First-principles data

* tetragonal TaNb₃W₂Mo₂ [No. 107]: WC (remark: doubtful: it includes the strain energy of another functional's geometry) ΔH_mix relative to Ta₂WMo (P4/mmm) and Nb₂WMo (P4/mmm) -0.743 meV atom⁻¹